Calculated properties

## Zr2S3Se (space group P3m1)
SevenNet-l3i5+D3(BJ) (machine-learned potential) results
shear modulus (Hill average): 21.35 GPa
Young's modulus (Hill average): 54.24 GPa
elastic constant C11: 109.7 GPa
elastic constant C12: 34.14 GPa
elastic constant C13: 14.92 GPa
elastic constant C33: 45.92 GPa